elementary step HI* + O* → OH* + I* on Al3Ta(110) with Al termination | harmonic transition-state theory on RPBE//rev-vdW-DF2 (remark: the path may rise further; only an estimate, as no saddle converged) | log10 of the forward rate constant in s⁻¹ (200 °C, per site at unit coverages) 12.7 | log10 of the forward rate constant in s⁻¹ (300 °C, per site at unit coverages) 12.8 | log10 of the forward rate constant in s⁻¹ (400 °C, per site at unit coverages) 12.8 | log10 of the backward rate constant in s⁻¹ (300 °C, per site at unit coverages) 1.3
gas-phase reaction MoO2I2 + NH3 → MoO2I(NH2) + HI | CCSD(T)//PBE0-D3(BJ) (remark: not checked against measurements) | reaction enthalpy at 298 K 50.2 kJ/mol
aqueous [ZnF3(OH)]²⁻, tetrahedral, singlet | ωB97M-V/SMD//B3LYP-D4 with no outer waters | intrinsic atomic orbital charge on Zn 1.57 e | mean intrinsic atomic orbital charge per F ligand -0.90 e | intrinsic atomic orbital charge on the hydroxide ligand -0.86 e | intrinsic atomic orbital charge on the most positive H 0.366 e
hexagonal ruthenium (Ru) (P63/mmc, #194), free-standing [2-1-10] nanowire (d = 1.51 nm), 36 atoms per unit cell, T = 300 K, transport along the wire axis | PBEsol on rescaled r²SCAN geometries (remark: not checked against measurements; functionals differ widely on its moments; its moments gain little, and may vanish with more k-points; the k-mesh may miscount a channel) | ballistic conductance 33.2 G₀ | ballistic conductance per cross-sectional area 1.45 ×10¹⁵ S/m² | ratio to the bulk's ballistic conductance per area 0.983 | ratio to the bulk's conductivity (at the same constant relaxation time) 0.649
clean Cu(111) surface, reaction Hf(NEtMe)4 → Hf(NEtMe)3* + NEtMe* (Hf(NEtMe)4 = tetrakis(ethylmethylamido)hafnium) at a full inhibitor layer of acetic acid (bound by AcOH → C2H3O2* + ½ H2; 6.7 per nm²), less one molecule per cell,, 1.48 nm² periodic slab, gas held at 10 Pa | transition-state theory on rev-vdW-DF2//r²SCAN+rVV10 (remark: not checked against measurements; the inhibitors move aside, over an unknown barrier; with estimated vibrations) | log10 of the rate constant of the reaction from the adsorbed state in s⁻¹ (250 °C) -3.3
the gas-phase reaction MoCp2H2 → MoCp2 + H2 | ωB97M-V//PBE0-D3(BJ) (remark: not checked against measurements) | reaction enthalpy at 298 K 105.0 kJ/mol | Gibbs energy of reaction at 298 K and 1 bar 59 kJ/mol | Gibbs energy of reaction at 500 K and 1 bar 28 kJ/mol | Gibbs energy of reaction at 700 K and 1 bar -2 kJ/mol
a-SiO2 (4.1 OH/nm²), reaction Mo(cht)(CO)3 → Mo(cht)(CO)2* + CO (Mo(cht)(CO)3 = tricarbonyl(cycloheptatriene)molybdenum) at a full inhibitor layer of bis(dimethylamino)dimethylsilane (bound by SiMe2(NMe2)2 + H* → SiC4H12N* + C2H7N; 2.1 per nm²), 1.45 nm² surface unit cell | r²SCAN+rVV10 (remark: an unconfirmed saddle; one patch of a glass that a learned potential made; other bonds change too; the slab has a lower form) | Bader charge of the reacting O atom at the transition state -1.44 e | Bader charge of the reacting Mo atom at the transition state 1.39 e | Bader charge of the reacting C atom at the transition state 1.09 e
m-zirconium dioxide, Cl atom occupying an O lattice site, -1 charge state, on the oxygen site with 3 zirconium neighbors between 2.05 and 2.16 Å | r²SCAN | Bader charge of O (mean over 2 atoms 2.8 Å from the defect's centre) -1.34 e | Bader charge of O (one atom 2.9 Å from the defect's centre) -1.36 e | Bader charge of O (one atom 3.0 Å from the defect's centre, the lower in value of 2 sorts there) -1.36 e | Bader charge of O (one atom 3.0 Å from the defect's centre, the higher in value of 2 sorts there) -1.30 e | Bader charge of O (one atom 3.1 Å from the defect's centre) -1.36 e | Bader charge of Zr (one atom 3.2 Å from the defect's centre) 2.64 e
CH3O adsorbed on Ni-terminated δ-Ni2Si(100) (axes b < a < c), 1.05 nm² surface supercell | RPBE//rev-vdW-DF2 (remark: not checked against measurements; the surface itself rearranges) | mean formation energy per adsorbate (8.6 per nm², against CH4(g), H2O(g) and H2(g)) 1.56 eV | mean formation energy per adsorbate (9.6 per nm², against CH4(g), H2O(g) and H2(g)) 1.66 eV
orthorhombic hafnia (HfO2) (Pca21, #29), N atom occupying an O lattice site, charge-state-specific ground-state geometry | HSE (remark: the supercell may bias an open shell's anisotropy; not checked against measurements) | slope of the formation energy with tensile biaxial strain in the (001) plane (charge 0) -23 meV/% | slope of the formation energy with tensile strain under uniaxial stress along [100] (charge 0) -3 meV/%
gas-phase reaction IrHF5 → IrF4 + HF | ωB97M-V//PBE0-D3(BJ) in PySCF (remark: not checked against measurements) | reaction enthalpy at 298 K -217.5 kJ/mol
polar orthorhombic (Pca21) Hf0.5Zr0.5O2 with Ca on 3.12% of the cation sites and compensating vacancies on 1.56% of the O sites, (111) film at +1% biaxial strain, one quasi-random Zr16Hf15CaO63 cell, single domain, axis 1 the long one and 3 along the polarization as counted from fluorite | r²SCAN+rVV10 (remark: not checked against measurements) | piezoelectric constant d33,f of a clamped film (along its normal) -1.31 pm/V
Th at the coincidence interface of Ir(111) with two sheets of graphene, one solute atom per 0.83 nm², matched at 13:16 surface cells, rotated by 13.9°, graphene strained by -0.5% and -0.5% | rev-vdW-DF2 (remark: the same calculation in r2SCAN missed its lab check; an idealized interface, with no sites tried inside the graphene) | Rice-Wang change in the work of separation per solute atom (negative if embrittling) (solute on the Ir fracture surface) 0.38 eV
interstitial O in a TiN(001)/m-HfO2(010)/TiN(001) stack, at a distance of 6.4 Å from the surface atomic plane of the electrode at interface 1, within monoclinic HfO2, areal concentration 9.4×10¹³ cm⁻² | r²SCAN (remark: one site in one model; the defect moves or rebonds away from this site; includes another atom's leaving its site; includes a wider rearrangement of the stack; a lone defect's would differ; only one void was searched; not checked against measurements) | formation energy at the electrode's Fermi level (against O2 molecules) -5.77 eV
atomic Cl adsorbed on bare wurtzite ZnO(10-10), 0.75 adsorbates per nm² | RPBE-D3//r²SCAN+rVV10 (remark: not checked against measurements; a self-trapped state could be lower; the gap nearly closes, so it's sensitive to the cell and method) | adsorption energy (negative if bound) -2.08 eV | adsorption energy (against half a free Cl2 molecule) -0.78 eV
bare Pt(111), reaction Ru(chd)(CO)3 → Ru(chd)(CO)2* + CO* (Ru(chd)(CO)3 = tricarbonyl(1,3-cyclohexadiene)ruthenium), 1.07 nm² cell, gas at 10 Pa | transition-state theory on optB88-vdW//r²SCAN+rVV10 (remark: r2SCAN+rVV10 missed its lab check on sticking probabilities; a lower path may exist; its electronic state is in doubt) | log10 of the reverse rate constant in s⁻¹ (250 °C) 4.1 | log10 of the reaction probability per collision (250 °C) 0.0
H interstitial in amorphous In-Ga-O (In:Ga = 2:1), 180-atom supercell, sample 1, EF at the CBM, referenced to ½H2 | r²SCAN (remark: a learned potential made the glass; the activation energy is too high, to judge by measurements) | lowest formation energy plus long-range migration barrier (charge +1) -0.12 eV
gas-phase dissociative electron attachment e⁻ + PH2(OEt) → PH(OEt) + H⁻ | ωB97M-V//ωB97X-D3(BJ) (remark: not checked against measurements) | thermochemical threshold energy at 0 K 2.55 eV
tetragonal copper dialuminide (CuAl2) (I4/mcm, #140), free-standing [110] nanowire (d = 0.95 nm), 42 atoms/cell, cell formula Al28Cu14, 300 K, I ∥ wire axis, site-projected within atomic spheres | r²SCAN | share of the ballistic conductance (on the undercoordinated atoms) 71.0 %
F on O's site in amorphous InGaZnO4 of low density (5.53 g/cm³), at an O site originally bonded to Ga at 1.85 Å, Zn at 1.87 Å, Zn at 1.97 Å | DD-PBE0 (remark: a learned potential made the glass; not checked against measurements; one site in one model) | reaction energy of filling the O vacancy (negative if favourable) (from ½F2, charge 0 when empty and +1 when filled, Fermi level at the conduction band minimum) -4.46 eV | reaction energy of filling the O vacancy (negative if favourable) (from ½F2, charge +2 when empty and +1 when filled, Fermi level at the conduction band minimum) -4.90 eV
SiCl + Br channel of gas-phase SiClBr dissociation | PBE0-D3(BJ)//ωB97X-D3(BJ) (remark: not checked against measurements) | bond dissociation energy at 0 K 3.74 eV
amorphous In-Ga-Zn oxide (In:Ga:Zn = 1:3:2), O atom (of a hydroxyl; neighbours Zn at 2.02 Å (which has 4 O), Ga at 2.14 Å (6 O), In at 2.28 Å (5 O); H at 0.972 Å; 0.97 Å from the defect) at interstitial H (charge +1; as a hydroxyl; nearest metals Zn at 2.4 Å, Zn at 2.5 Å, Ga at 2.6 Å, Zn at 2.7 Å and In at 2.7 Å), 1 eV broadening, energy scale calibrated to ZnO's measured peak | r²SCAN with a full core hole (remark: such values missed their lab check; a learned potential made the glass) | onset of the O K-edge absorption (where the cross-section reaches 0.25 Mb) 533.21 eV | centroid of the O K-edge absorption (over 528 to 548 eV) 539.35 eV | peak energy of the O K-edge absorption (1st of 3 peaks) 536.9 eV | peak energy of the O K-edge absorption (2nd of 3 peaks) 540.0 eV | peak energy of the O K-edge absorption (3rd of 3 peaks) 543.8 eV
c-silicon, Se-vacancy complex, charge +1, spin 1/2, about Cs symmetry, nucleus: Si with 3 Si at 2.34 Å, with the most spin | HSE (remark: the isotropic part lacks core polarization) | principal ²⁹Si hyperfine value (smallest in size) -242 MHz | principal ²⁹Si hyperfine value (middle in size) -242 MHz | principal ²⁹Si hyperfine value (largest in size) -413 MHz
slab of GaN with SiO2-covered polar faces, N atom (bonded to 4 Ga at 1.90 to 2.05 Å; 5.2 Å from the defect's centre; 0.8 Å into the GaN from the interface at the N face (000-1) of GaN) at an N vacancy (charge +1; 5.9 Å into the GaN from the interface at the N face (000-1) of GaN) in a stack | HSE06 ΔSCF (remark: atoms' shifts narrowly missed their lab check; one small model of the interface) | core-level N 1s binding-energy shift (relative to the mean line inside the GaN without the defect) 0.20 eV